Task: estimate the GGA-PBE result for GaAl3P4 in #215.
Answer: mean electronic relative permittivity 8.738, long-wavelength refractive index (mean over directions) 2.956 and birefringence (extraordinary less ordinary index) 0.000